crystal, case, method, net p spin on the atom (in its PAW sphere) [electrons]
rutile titanium dioxide, "Al substitutional on Ti next to a F substitutional on O, charge +1, spin 1/2, about C1 symmetry, nucleus: O with 1 Al at 1.94 Å and 2 Ti at 2.16 to 2.17 Å, with the most spin", HSE06 hybrid DFT, 0.706